Calculated properties

compound  symmetry  method  result
orthorhombic Sc2FeCuO5  Pmma, No. 51  r2SCAN+U  largest site-resolved magnetic moment 3.63 μ_B; magnetic polarization J 0.00 T; magnetic energy difference ΔE = E_other − EFM (lowest-energy other order) -216 meV per magnetic atom
orthorhombic MnOF  Pmmn, No. 59  HSE06  calculated minimum direct band gap 1.30 eV